1. M-diniobium pentoxide in #139: DFT-PBEsol calculated E_g (direct) 1.867 eV; vs observed: Nb2O5 (orthorhombic, Pbam): band gap = 3.5 eV
2. K2TaNbO6 in Fm-3m: DD-r2SCANH calculated E_g (direct) 3.705 eV
3. rhombohedral Ge1 I3 in #148, under 8 GPa: DFT-r2SCAN calculated E_g (direct) 1.862 eV
4. triclinic C10H8N2S in #2, under 3 GPa: HISS calculated E_g (direct) 4.428 eV, harmonic average of the effective mass of holes over crystal directions 2.244 m_e
5. cubic Hf1 O6 Pt1 Sr2 in #225: DFT-HSE06 calculated E_g (direct) 3.736 eV, optical transition energy (median) 9.128 eV
6. monoclinic Al1 Br1 Cl2 in #12: HSE06+D3 calculated E_g (direct) 5.981 eV
7. Na2ZnSiS4 in Pc, on the lattice of Ag2ZnSiS4: DFT (LDA) calculated E_g (direct) 3.632 eV
8. orthorhombic Ba1 O6 Pb1 Ti2 in #38: DFT (LDA) calculated E_g (direct) 2.441 eV
9. CrO2 in R3m: DFT (LDA) (remark: doubtful: the gap is so narrow that the bands may be crossed or inverted) calculated E_g (direct) 1.303 eV
10. tetragonal Ca2 Hf1 O4 in #139: DFT-HSE06 calculated E_g (direct) 5.374 eV, harmonic average of the effective mass of holes over crystal directions 1.359 m_e
11. PdGeS2Se in C2/m, -0.75% biaxial strain in the (010) plane: rev-vdW-DF2 calculated E_g (direct) 1.045 eV
12. AlGeTe3 in P-31m, on the lattice of InGeTe3: DFT (LDA) calculated E_g (direct) 0.759 eV
13. orthorhombic Ca1 Cu1 O2 in #65, +3% (010) biaxial strain, out-of-plane dimension fixed: HISS (remark: doubtful) calculated E_g (direct) 0.440 eV
14. Ga2AlPSe3 in Cm: SCAN+rVV10 calculated E_g (direct) 0.913 eV
15. Mg5HgSTe5 in Pmm2: DFT-HSE06 calculated E_g (direct) 2.129 eV, harmonic average of the effective mass of holes over crystal directions 0.509 m_e
16. HgGaSbSe in R3m, on the lattice of HgGaSbTe: r2SCAN50 calculated E_g (direct) 1.969 eV